DFT results

Task: estimate the LAK + Boltzmann transport with a constant relaxation time result for LiMgAuSn (space group F-43m, #216) (r2SCAN structure) (remark: the same calculation in r2SCAN missed its lab check on Hall coefficients for a constant mean free path; the lattice has imaginary phonons at 295 K in one or more functionals).
Answer: ordinary weak-field Hall coefficient at 295 K (negative if electron-like) 14.8 ×10⁻¹⁰ m³/C

Task: estimate the r²SCAN + Boltzmann transport with a constant mean free path result for Pd5HgAs (space group P4/mmm) (r2SCAN structure) (remark: this method missed its lab check; a component's sign depends on the scattering that is assumed).
Answer: ordinary weak-field Hall coefficient at 295 K (negative if electron-like) (field along a) 1.88 ×10⁻¹⁰ m³/C, ordinary weak-field Hall coefficient at 295 K (negative if electron-like) (field along c) 1.44 ×10⁻¹⁰ m³/C and ordinary weak-field Hall coefficient at 295 K (negative if electron-like) (averaged over directions) 1.73 ×10⁻¹⁰ m³/C

Task: estimate the PBEsol + Boltzmann transport with a constant mean free path result for FeB-type YPt (r2SCAN structure, axes b < c < a) (remark: the same calculation in r2SCAN missed its lab check; a component's sign depends on the scattering that is assumed).
Answer: ordinary weak-field Hall coefficient at 295 K (negative if electron-like) (field along a) -0.585 ×10⁻¹⁰ m³/C, ordinary weak-field Hall coefficient at 295 K (negative if electron-like) (field along b) -0.398 ×10⁻¹⁰ m³/C, ordinary weak-field Hall coefficient at 295 K (negative if electron-like) (field along c) 0.818 ×10⁻¹⁰ m³/C and ordinary weak-field Hall coefficient at 295 K (negative if electron-like) (averaged over directions) -0.055 ×10⁻¹⁰ m³/C

Task: estimate the HSE06 + Boltzmann transport with a constant relaxation time result for Sn4P3 (space group R-3m, #166) (r2SCAN structure) (remark: the same calculation in r2SCAN missed its lab check on Hall coefficients for a constant mean free path; the mean Hall coefficient's sign depends on the scattering that is assumed).
Answer: ordinary weak-field Hall coefficient at 295 K (negative if electron-like) (field along a) -1.59 ×10⁻¹⁰ m³/C, ordinary weak-field Hall coefficient at 295 K (negative if electron-like) (field along c) -3.65 ×10⁻¹⁰ m³/C and ordinary weak-field Hall coefficient at 295 K (negative if electron-like) (averaged over directions) -2.28 ×10⁻¹⁰ m³/C

Q: What does r²SCAN+SOC + Boltzmann transport with a constant mean free path give for Mg3Hg (space group R32, #155) (r2SCAN structure) (remark: the same calculation in r2SCAN missed its lab check; the mean Hall coefficient's sign depends on the scattering that is assumed)?
A: The ordinary weak-field Hall coefficient at 295 K (negative if electron-like) (field along a) is -1.24 ×10⁻¹⁰ m³/C, the ordinary weak-field Hall coefficient at 295 K (negative if electron-like) (field along c) is -0.116 ×10⁻¹⁰ m³/C and the ordinary weak-field Hall coefficient at 295 K (negative if electron-like) (averaged over directions) is -0.868 ×10⁻¹⁰ m³/C.

Task: estimate the LAK + Boltzmann transport with a constant relaxation time result for LiPtAl2 (space group Fm-3m) (r2SCAN structure) (remark: the same calculation in r2SCAN missed its lab check on Hall coefficients for a constant mean free path).
Answer: ordinary weak-field Hall coefficient at 295 K (negative if electron-like) 1.79 ×10⁻¹⁰ m³/C

Q: What does PBEsol + Boltzmann transport with a constant relaxation time give for SrIrGe3 (space group I4mm, #107) (r2SCAN structure) (remark: the same calculation in r2SCAN missed its lab check on Hall coefficients for a constant mean free path; the mean Hall coefficient's sign depends on the scattering that is assumed)?
A: The ordinary weak-field Hall coefficient at 295 K (negative if electron-like) (field along a) is 1.99 ×10⁻¹⁰ m³/C, the ordinary weak-field Hall coefficient at 295 K (negative if electron-like) (field along c) is 4.43 ×10⁻¹⁰ m³/C and the ordinary weak-field Hall coefficient at 295 K (negative if electron-like) (averaged over directions) is 2.81 ×10⁻¹⁰ m³/C.

Q: What does HSE06 + Boltzmann transport with a constant mean free path give for Ca4Ni4Ge3 (space group Cmcm, #63) (r2SCAN structure, axes a < b < c) (remark: the same calculation in r2SCAN missed its lab check; so anisotropic that a polycrystal's value can lie far from the mean)?
A: The ordinary weak-field Hall coefficient at 295 K (negative if electron-like) (field along a) is -38.9 ×10⁻¹⁰ m³/C, the ordinary weak-field Hall coefficient at 295 K (negative if electron-like) (field along b) is 0.311 ×10⁻¹⁰ m³/C, the ordinary weak-field Hall coefficient at 295 K (negative if electron-like) (field along c) is -8.34 ×10⁻¹⁰ m³/C and the ordinary weak-field Hall coefficient at 295 K (negative if electron-like) (averaged over directions) is -15.6 ×10⁻¹⁰ m³/C.

Q: What does r²SCAN + Boltzmann transport with a constant relaxation time give for Ta5Ge3 (space group I4/mcm, #140) (r2SCAN structure) (remark: this method missed its lab check on Hall coefficients for a constant mean free path; the mean Hall coefficient's sign depends on the scattering that is assumed)?
A: The ordinary weak-field Hall coefficient at 295 K (negative if electron-like) (field along a) is -8.56 ×10⁻¹⁰ m³/C, the ordinary weak-field Hall coefficient at 295 K (negative if electron-like) (field along c) is 11.7 ×10⁻¹⁰ m³/C and the ordinary weak-field Hall coefficient at 295 K (negative if electron-like) (averaged over directions) is -1.81 ×10⁻¹⁰ m³/C.

Task: estimate the r²SCAN + Boltzmann transport with a constant mean free path result for Pt2Mo-type VNi2 (space group Immm) (r2SCAN structure, axes a < b < c) (remark: this method missed its lab check; a component's sign depends on the scattering that is assumed; so anisotropic that a polycrystal's value can lie far from the mean).
Answer: ordinary weak-field Hall coefficient at 295 K (negative if electron-like) (field along a) 0.540 ×10⁻¹⁰ m³/C, ordinary weak-field Hall coefficient at 295 K (negative if electron-like) (field along b) -0.248 ×10⁻¹⁰ m³/C, ordinary weak-field Hall coefficient at 295 K (negative if electron-like) (field along c) 0.774 ×10⁻¹⁰ m³/C and ordinary weak-field Hall coefficient at 295 K (negative if electron-like) (averaged over directions) 0.355 ×10⁻¹⁰ m³/C

Q: What does r²SCAN + Boltzmann transport with a constant mean free path give for fcc K (r2SCAN structure) (remark: this method missed its lab check)?
A: The ordinary weak-field Hall coefficient at 295 K (negative if electron-like) is -4.80 ×10⁻¹⁰ m³/C.

Q: What does HSE06 + Boltzmann transport with a constant mean free path give for CaRh6As4 (space group P-6m2, #187) (r2SCAN structure) (remark: the same calculation in r2SCAN missed its lab check)?
A: The ordinary weak-field Hall coefficient at 295 K (negative if electron-like) (field along a) is -0.554 ×10⁻¹⁰ m³/C, the ordinary weak-field Hall coefficient at 295 K (negative if electron-like) (field along c) is 3.22 ×10⁻¹⁰ m³/C and the ordinary weak-field Hall coefficient at 295 K (negative if electron-like) (averaged over directions) is 0.705 ×10⁻¹⁰ m³/C.